First-principles data

1. C12H11BrN2O2S (P-1, No. 2): r²SCAN+rVV10 2p-projected electron count per C site in the occupied bands 2.7, centre of gravity of the occupied C 2p states with respect to the top of the valence band -5.12 eV, 1s-projected electron count per H site in the occupied bands 0.6, centre of gravity of the occupied H 1s states with respect to the top of the valence band -6.38 eV, 2p-projected electron count per O site in the occupied bands 4.8, centre of gravity of the occupied O 2p states with respect to the top of the valence band -3.75 eV